r2SCAN+rVV10 run on a 6-atom In cluster on Al(111), lowest flat-lying form finished: shortest In-In distance in the cluster = 3.03 angstrom, shortest bond length to surface Al = 2.89 angstrom, net Hirshfeld spin moment of the cluster = 0.0 μB, adhesion energy of the cluster to the support, without cluster relaxation energy (positive = attractive) = 7.40 eV
ωB97X-D3(BJ) run on gaseous Al(OiPr)2⁺, singlet, rearranged, cation of: diisopropoxoaluminium finished: closest Al-O distance = 1.620 angstrom
DFT-HSE06 run on an O vacancy near the interface of amorphous HfO2 on amorphous InGaZn4O7, 4.0 Å into the amorphous InGaZn4O7 from interface 1, at a site bonded to 1 In + 3 Zn (remark: one site in one model) finished: net magnetic moment (spin only) in charge state +2 = 0.00 μB, shortest Zn-In distance across the vacancy in charge state +2 = 3.39 angstrom
scalar-relativistic ωB97M-V run on isolated neutral Br–La diatomic system, lowest-energy electronic solution found, vs. two non-interacting atoms (remark: not checked against measurements) finished: V(r = 0.3 Å) = 11395.0 eV, V(r = 0.35 Å) = 7739.3 eV, V(r = 0.4 Å) = 5294.3 eV, V(r = 0.45 Å) = 3748.8 eV, V(r = 0.5 Å) = 2751.9 eV, V(r = 0.6 Å) = 1591.6 eV
ωB97M-V/SMD//B3LYP-D4 run on hydrolytic Si–N bond scission by H3O⁺ in aqueous acid for silicon oxynitride modeled as the Si(OSiH3)(NH2)2-NHSiH3 cluster, 1 M etchant, 3 more waters treated explicitly, associative channel (remark: this method missed its lab check) finished: free energy of the pre-reaction complex with respect to the isolated reactants at 25 °C = -6.3 kJ mol⁻¹, activation free energy from the separated reactants to the first transition state (Si–O bond formation) at 25 °C = 7.4 kJ mol⁻¹, relative free energy ΔG of the adduct IM1 at 25 °C (separated reactants taken as zero) = -13.1 kJ mol⁻¹, second-intermediate free energy referenced to the free reactants (adduct, 25 °C) = 0.3 kJ mol⁻¹, relative free energy ΔG of the adduct INT3 at 25 °C with the separated reactants as reference = -58.0 kJ mol⁻¹, ΔG (separated reactants → TS4, Si–O bond forms, T = 25 °C) = -22.6 kJ mol⁻¹
rev-vdW-DF2 run on reaction Ru(Me-amd)2(CO)* → Ru(Me-amd)2* + CO* on Ru(0001), Me-amd: N,N'-dimethylacetamidinate (remark: this method missed its lab check; an earlier saddle may be higher) finished: activation energy (E_a) relative to the adsorbed reactant state = 0.38 eV
DFT-HSE06 run on monoclinic hafnium oxide in P21/c, no. 14, Ru-on-Hf substitution, N↑ − N↓ equivalent to 1 μB at q = -3 and 0 μB at q = -4, higher-lying local minimum at q = -3 (remark: one charge is never the lowest (negative U); a lower electronic state was found; the carrier changes its orbital on the way; one vibration describes it poorly; such barriers missed their lab check, and real ones can be far lower) finished: classical e⁻ capture barrier (CCD curve crossing, q_initial = -3) = 0.25 eV, non-radiative electron-capture barrier by Marcus theory, starting from charge state -3 = 0.09 eV
HSE06 on r2SCAN+rVV10 geometries run on ZrO2 + 3.12 at.% Sn (cation basis), orthorhombic Pbca, antipolar, σ = 0, single SQS configuration, Zr31SnO64 (remark: not checked against measurements) finished: energy above the polar orthorhombic phase (Pca2_1) = -5.9 meV per formula unit